Calculated properties

r2SCAN meta-GGA run on NiAs-type TiSe (P63/mmc) finished: D_calc = 5.83 g/cm^3, energy relative to the most stable decomposition products = 34 meV/atom, cohesive energy = 4.85 eV/atom, D(E_F) = 0.57 per eV per atom
r2SCAN meta-GGA run on cubic Mg6RuO8 (#225) finished: bulk modulus B = 145 GPa
r2SCAN meta-GGA run on cubic Hf9Zn7 (#221), (221) face finished: surface energy σ = 1.98 J m⁻²
r²SCAN+rVV10 run on triclinic BiCrBPTe6 (#2) finished: formation enthalpy = -0.19 eV/atom